Q: What does mBEEF give for tetragonal zinc silicate in I-42m, tetragonal (+1% [001] uniaxial strain)?
A: The E_strained − E_unstrained is 0.105 meV/atom and the applied uniaxial stress (σ > 0 for tension) is 0.436 GPa.